At the r2SCAN+rVV10 level, Ge6SSeTe4 in P3m1 (-3% biaxial strain in the (0001) plane) shows a strain component in the direction normal to (0001) of 4.407 %.
At the DFT-HSE06 level, RbLi2SbBr6 in #148 (+0.8% biaxial strain in the (0001) plane) shows a strain component in the direction normal to (0001) of -0.529 %.
According to DFT-r2SCAN, RbCrF6 in R-3 (-1.2% biaxial strain in the (0001) plane) has a strain component in the direction normal to (0001) of 0.476 %.
At the r2SCAN+D3(BJ) level, InGaTe2 in #156 (-1.2% biaxial strain in the (0001) plane) shows a strain component in the direction normal to (0001) of 0.802 %.
At the DFT-r2SCAN level, Zr2InN in P63/mmc (+1.5% biaxial strain in the (0001) plane) shows a strain component in the direction normal to (0001) of -1.186 %.
At the DFT-r2SCAN level, Al2B5N6P in #160 (-1.5% biaxial strain in the (0001) plane) shows a strain component in the direction normal to (0001) of 0.468 %.
According to DFT-r2SCAN, Pb3SnSe3Te in R3m (-1% biaxial strain in the (0001) plane) has a strain component in the direction normal to (0001) of 1.332 %.
According to DFT-HSE06, MgCd3S2Se2 in R3m (-1% biaxial strain in the (0001) plane) has a strain component in the direction normal to (0001) of 0.796 %.